DFT results

Compound; System; Functional; Remark; Mean initial-state 1s binding energy of the 22 Zn atoms bound to 4 O minus that of all Zn atoms [eV]
InGaZnO4 quenched into the amorphous state at 3 K ps⁻¹; 24 Zn atoms, pristine, quenched model 4; DFT (r2SCAN); "not checked against measurements; a learned potential made the glass"; 0.01